Simulation summary

substitutional nitrogen impurity (N_O) in amorphous In-Ga-Zn-O of composition In:Ga:Zn = 2:3:1, O site originally coordinated by two Ga at 1.84 and 1.87 Å and one In at 2.07 Å
functional: HSE06 (relaxed in HSE06)
remark: a learned potential made the glass; not checked against measurements, and a related check on crystals missed; one site in one model; the glass itself moved as HSE06 relaxed it
correlation energy U including structural relaxation: 0.61 eV